DFT results

nitrided SiO2 on the (0001) and (000-1) faces of 4H-SiC, Si atom (bonded to 1 H at 1.71 Å and 3 C at 1.83 to 1.85 Å; bonded to the added H; 0.9 Å into the 4H-SiC from the interface at the Si face (0001) of 4H-SiC) at an O vacancy with added H (charge +1; 0.8 Å into the amorphous SiO2 from the interface at the Si face (0001) of 4H-SiC) in a stack
functional: PBEsol ΔSCF on HSE06 geometries
remark: atoms' shifts narrowly missed their lab check; one small model of the interface; a lower structure may be missing; the frozen core made Si's shifts 12% too large in test molecules
Si 2p core-level shift relative to the same atom in the defect-free structure: 0.74 eV
ΔEB^initial(Si 2p) vs. the same atom without the defect: 1.04 eV
Si 2p chemical shift due to final-state effects, relative to the same atom in the defect-free system: -0.30 eV

HfO2 on SiO2 (both amorphous), Si atom (bonded to 4 O at 1.59 to 1.72 Å; 3.8 Å from the defect's centre; 1.7 Å into the amorphous SiO2 from the interface) at an O vacancy with added H (charge +3; 0.9 Å into the amorphous HfO2 from the interface) in a stack
functional: HSE06 ΔSCF
remark: atoms' shifts narrowly missed their lab check; one small model of the interface; includes a wider rearrangement of the stack; atoms move off their sites; the passivant doesn't stay bonded at the defect; the frozen core made Si's shifts 12% too large in test molecules
Si 2p core-level shift relative to the same atom in the defect-free structure: 1.77 eV

HfO2/SiO2 on (001) Si0.75Ge0.25 coherently strained to silicon, Si atom (bonded to 1 O at 1.62 Å, 1 F at 1.64 Å and 2 Si at 2.34 to 2.38 Å; bonded to the added F; 0.4 Å into the Si0.75Ge0.25 from the Si0.75Ge0.25/SiO2 interface at the channel's upper face) at an O vacancy with added 2 F (charge 0; 0.2 Å into the Si0.75Ge0.25 from the Si0.75Ge0.25/SiO2 interface at the channel's upper face) in a stack
functional: PBEsol ΔSCF on HSE06 geometries
remark: atoms' shifts narrowly missed their lab check; one small model of the interface; the alloy is an ordered stand-in; the frozen core made Si's shifts 12% too large in test molecules
Si 2p core-level shift relative to the same atom in the defect-free structure: 0.40 eV
ΔEB^initial(Si 2p) vs. the same atom without the defect: 0.41 eV
Si 2p chemical shift due to final-state effects, relative to the same atom in the defect-free system: -0.01 eV

film of SiO2 on (001) Si0.5Ge0.5 fully strained to Si, Si atom (bonded to 1 H at 1.46 Å and 3 O at 1.63 to 1.65 Å; bonded to the added H; 2.0 Å into the amorphous SiO2 from the interface) at interstitial H (charge -1; 2.0 Å into the amorphous SiO2 from the interface) in a stack
functional: HSE06 ΔSCF
remark: atoms' shifts narrowly missed their lab check; one small model of the interface; the alloy is an ordered stand-in; the frozen core made Si's shifts 12% too large in test molecules
Si 2p core-level shift relative to the same atom in the defect-free structure: -0.42 eV

SiO2/Si(001) interface at a compressive biaxial strain of 1.5%, Si atom (bonded to 4 O at 1.61 to 1.62 Å; bonded to the added O; 3.4 Å into the amorphous SiO2 from the interface) at interstitial O (charge -1; spin moment 1 μB; 4.1 Å into the amorphous SiO2 from the interface) in a stack
functional: r²SCAN ΔSCF on HSE06 geometries
remark: atoms' shifts narrowly missed their lab check; one small model of the interface; the mean of any spin-split line; includes a wider rearrangement of the stack; atoms move off their sites; a lower structure may be missing; the frozen core made Si's shifts 12% too large in test molecules; not converged with the cell's size
Si 2p core-level shift relative to the same atom in the defect-free structure: -0.40 eV